Simulation summary

[DFT-r2SCAN] LaSbTe in Pnma: density = 6.73 g/cm³, energy above competing phases = -93 meV/atom, cohesive energy = 4.39 eV/atom, states at Fermi level = 0.02 per eV per atom
[DFT-r2SCAN] Ba3Mg4Cu2Ge6 in I4/mmm: density = 5.14 g/cm³, cohesive energy = 3.42 eV/atom, states at Fermi level = 0.262 per eV per atom
[r²SCAN+rVV10] W3Se2S4 in Cmcm: density = 8.13 g/cm³, energy above competing phases = 0 meV/atom, cohesive energy = 5.58 eV/atom
[r²SCAN+U] Pd2MnF6 in Cmmm: density = 5.13 g/cm³, energy above competing phases = 17 meV/atom
[LAK] BaNa4P2 in R-3m: density = 2.75 g/cm³, energy above competing phases = 12 meV/atom
[DFT-r2SCAN] Ta2H in P23: density = 15.48 g/cm³, energy above competing phases = 67 meV/atom, cohesive energy = 6.20 eV/atom, states at Fermi level = 0.80 per eV per atom
[DFT-r2SCAN] MnTc2B3 in Pnma: density = 8.28 g/cm³, energy above competing phases = 20 meV/atom, cohesive energy = 6.13 eV/atom, states at Fermi level = 0.54 per eV per atom
[r²SCAN+U] V2CrKO7 in P2/c: density = 3.84 g/cm³, energy above competing phases = 2 meV/atom
[DFT-r2SCAN] Zr3O in Cmc21: density = 6.68 g/cm³, energy above competing phases = 47 meV/atom, cohesive energy = 6.45 eV/atom, states at Fermi level = 0.52 per eV per atom
[DFT-r2SCAN] NbCuO3 in C2/m: density = 4.93 g/cm³, energy above competing phases = 28 meV/atom, cohesive energy = 5.91 eV/atom
[DFT-r2SCAN] AuK5As2 in P63/mmc: density = 3.29 g/cm³, energy above competing phases = -21 meV/atom, cohesive energy = 2.24 eV/atom
[r²SCAN+U+rVV10] layered VLiO2: density = 4.22 g/cm³, energy above competing phases = -50 meV/atom; vs experiment: density = 4.4 g/cm³